Calculated properties

C3 Nb1 Si2 (#156); DFT (PBEsol); compression modulus: 209 GPa
Nb (#229); DFT (PBE); compression modulus: 171 GPa [experiment: bulk modulus = 170.2 GPa (300 K)]